LDA gives Zr<sub>2</sub>AlC MAX phase ([0001] axis strained uniaxially by +1%) a density of states within about 0.2 eV of the Fermi level of 0.352 states/eV per atom.
GGA-PBEsol gives L12 Pt<sub>3</sub>In (space group Pm-3m) a density of states within about 0.2 eV of the Fermi level of 0.782 states/eV per atom and a mean Fermi velocity of 3.809 10⁵ m/s.
LDA gives ordered Zr<sub>0.2</sub>Ti<sub>0.8</sub>N (space group R-3m) a density of states within about 0.2 eV of the Fermi level of 0.416 states/eV per atom.
GGA-PBEsol gives Pt<sub>2</sub>NiCu<sub>3</sub> (space group Cm) (under biaxial strain of -2% in the (001) plane) (remark: doubtful: the average over energy may be far from the value at the Fermi level itself, and can even change the other way) a density of states within about 0.2 eV of the Fermi level of 0.712 states/eV per atom.
r²SCAN predicts that Zr<sub>2</sub>TiPdSi<sub>4</sub> (space group Pm) (under biaxial strain of +2.4% in the (010) plane) has a density of states within about 0.2 eV of the Fermi level of 0.516 states/eV per atom, an energy relative to the unstrained cell of 10.15 meV/atom and a mean in-plane stress, positive in tension of 3.904 GPa.
SCAN gives A15 Nb<sub>3</sub>Ga (space group Pm-3n) a density of states within about 0.2 eV of the Fermi level of 1.357 states/eV per atom.
GGA-PBEsol gives SrSn<sub>2</sub>Si<sub>2</sub> (space group P-3m1) (remark: doubtful) a density of states within about 0.2 eV of the Fermi level of 0.270 states/eV per atom.
GGA-PBE gives MnRhNiSn (space group F-43m) (+3% biaxial strain in the (111) plane) a density of states within about 0.2 eV of the Fermi level of 0.760 states/eV per atom, a mean Fermi velocity of 4.041 10⁵ m/s, a spin polarisation near the Fermi level of -31.92 % and a largest spin moment on one atom of 3.669 μB.
GGA-PBE gives LaNiLi (space group P-62m) ([0001] axis strained uniaxially by -1.2%) a density of states within about 0.2 eV of the Fermi level of 0.629 states/eV per atom, an energy relative to the unstrained cell of 0.516 meV/atom and a uniaxial stress, positive in tension of -0.573 GPa.
GGA-PBE predicts that NaCl-type CdTe has a density of states within about 0.2 eV of the Fermi level of 0.444 states/eV per atom and a mean Fermi velocity of 5.293 10⁵ m/s.
GGA-PBE gives O3-LiTiS<sub>2</sub> a density of states within about 0.2 eV of the Fermi level of 0.550 states/eV per atom and a mean Fermi velocity of 3.415 10⁵ m/s.
r²SCAN gives WTiO<sub>4</sub> (space group Cmmm) (uniaxially strained by +3% along [010], zero transverse strain) a density of states within about 0.2 eV of the Fermi level of 0.584 states/eV per atom.